{"compound": "hexagonal SbVS4", "space_group": "P-6m2", "system": "↑↓↑↓ spin stacking of (10-10) planes", "method": "PBE+D3(BJ)", "remark": "doubtful", "D(E) averaged from about 0.4 eV below to about 0.4 eV above EF [states/eV per atom]": 0.605}
{"compound": "hexagonal Co6NbGe4Si2", "space_group": "P-6m2", "method": "AM05", "D(E) averaged from about 0.4 eV below to about 0.4 eV above EF [states/eV per atom]": 0.747}